DFT results

1. SnPbS₂(101̄0) surface (P3̄m1), film 8.3 angstroms in thickness: r²SCAN E_vac − E_CBM 3.90 eV
2. Mo3Cr (P4/mmm), (110) surface, 6.5 Å film: HSE work function Φ 4.76 eV
3. ZrO₂ (zirconium oxide) (C2/m), (110) facet, film 9.0 angstroms in thickness: DFT-LDA E_vac − E_CBM 3.24 eV [measured: ZrO2 (phase not stated): electron affinity = 2.07 eV]
4. Au₄Mn₃(110) surface (I4/mmm), film 4.7 angstroms in thickness: GAM (remark: not the ground state) density of states within about 0.2 eV of the Fermi energy 0.549 states/eV per atom, spin polarisation near the Fermi level -42.65 %, largest atomic spin magnetic moment 4.245 μ_B
5. Ag8In2Sn (P-1), neutral Sn-on-In antisite, 33-atom cell: HSEsol density of states within about 0.4 eV of the Fermi energy 0.246 states/eV per atom
6. RuMn₄Nb₅(110) surface (P4/mmm), film 4.3 angstroms in thickness: GGA-PBEsol work function Φ 4.41 eV
7. Na₂K₃RbAs₂(112̄0) surface (P3m1), film 5.3 angstroms in thickness: HLE16 E_vac − E_CBM 1.74 eV
8. Ti₂HfN(100) surface (Cmmm), film 11.4 angstroms in thickness: r²SCAN specific surface energy 2.06 J/m²
9. HgMnK₂Cl₆ (P1̄): GGA-PBEsol (remark: not the ground state) bulk elastic modulus 33 GPa
10. Al₇Rh₂Ru₅ (P2/m), silicon at the aluminum position (site 3 of 4), substitution level 1/14: r²SCAN lattice constant a 6.661 Å, b-axis lattice constant 2.969 Å, c-axis lattice parameter 9.401 Å, mean dopant–neighbour distance over the 8 closest atoms 2.534 Å, change in average atomic volume -0.629 %
11. Ti2NbTa2C5 (R-3m): r²SCAN+D3(BJ)-ATM density of states within about 0.4 eV of the Fermi energy 0.280 states/eV per atom
12. Sc3Ir2Cu (P4/mmm), (110) surface, 8.9 Å film: r²SCAN+D3(BJ)+SOC work function Φ 3.91 eV
13. Ti₅Ca₃SbO₁₂ (P1), distant pair: DFT-LDA density of states within about 0.4 eV of the Fermi energy 0.399 states/eV per atom
14. KHI₂ (I4/mcm): vdW-DF-cx ΔEf -1.15 eV atom⁻¹
15. Tl2ReCl6 (Fm-3m), Zn substituting for Tl, 1 in 8: GW (G0W0@r²SCAN) (remark: not the ground state; doubtful: the cell's symmetry or starting geometry may have kept it from a lower structure) computed widest band gap in the vicinity of the Fermi level 1.100 eV, computed electronic gap between occupied and empty levels 1.100 eV
16. Zr3C2 (R-3m), neutral Zr vacancy (6-fold site), 35-atom cell: HSE density of states within about 0.4 eV of the Fermi energy 0.430 states/eV per atom
17. Ge5Si11 (Cm): HSE computed widest band gap in the vicinity of the Fermi level 1.097 eV, computed electronic gap between occupied and empty levels 1.097 eV
18. Ag₂Mo₅ (I4/mmm), indium at the silver position, substitution level 1/10: DFT-LDA (remark: doubtful: it includes the strain energy of another functional's geometry) energy of substitution -0.66 eV
19. 1T-HfTe2 (P-3m1), Fe substituting for Hf, 1 in 9: mBEEF (remark: doubtful: it includes the strain energy of another functional's geometry) energy of substitution 3.17 eV
20. HgCd₂O₃(010) surface (Imm2), film 10.8 angstroms in thickness: HISS+SOC (remark: doubtful: it includes the strain energy of another functional's geometry) specific surface energy 0.83 J/m²
21. Ga₃CuIr₄La₂ (P4̄m2), neutral lanthanum-on-gallium antisite (4-fold site), 30-atom simulation cell, with respect to the elemental phases: r²SCAN+D3(BJ)-ATM ΔEf 0.65 eV
22. ilmenite-type ZnGeO3 (R-3), Se substituting for Zn, 1 in 8: TASK (remark: doubtful) computed widest band gap in the vicinity of the Fermi level 2.256 eV
23. Pd₄InSb₃ (Imm2): r²SCAN+rVV10 volume 20.1 Å³ per atom
24. ZnNb₄C₂P (Amm2): r²SCAN lattice constant a 12.44 Å, b-axis lattice constant 3.236 Å, c-axis lattice parameter 5.605 Å, mass per unit volume 7.240 g/cc, mean nearest-neighbour (NN) spacing 2.319 Å, avg. distance from P to its 6 NNs 2.541 Å